Calculated properties

Q: What does r²SCAN give for Hf₂Mn₃Ge₄ (Fmmm)?
A: The mean density of states in a window of roughly ±0.4 eV centred on EF is 0.341 states/eV per atom, the spin polarization around the Fermi energy is 12.66 % and the maximum site-projected spin moment is 2.496 Bohr magnetons.